DFT results

Compound  Symmetry  Case  Method  Result
SrMg2O3  Immm  (100) surface, 8.3 Å film  HISS+SOC  calculated smallest direct gap 3.774 eV
La3Bi7  Cmmm  (100) surface, 9.7 Å film  DFT (LDA)  work function 4.32 eV
CaMg2AsSb  P3m1  (11-20) surface, 9.0 Å film  DFT-PBEsol  ionization potential 4.37 eV
Mo$_{3}$Cr  Pm$\bar{3}$n  -  DFT-PBEsol  density of states within about 0.4 eV of the Fermi level 0.772 states/eV per atom